Computed values

Formula  Space group  Case  Functional  Remark  e²Qq/h (⁵⁵Mn) [MHz]
cubic Y2O3  Ia-3  Mn on Y's site, charge -1, spin 5/2, on the Y site with 6 O at a mean 2.28 Å, about S6 symmetry, nucleus: Mn with 6 O at 2.30 Å, part of the defect and with the most spin  PBEsol on HSE06 geometries  not checked against measurements  27.6
zinc-blende SiGe  -  Mn_i, an ordered alloy, charge +2, spin 5/2, about Td symmetry, nucleus: Mn with 4 Si at 2.51 to 2.52 Å and 6 Ge at 2.83 Å, part of the defect and with the most spin  HSE06  not checked against measurements  0.00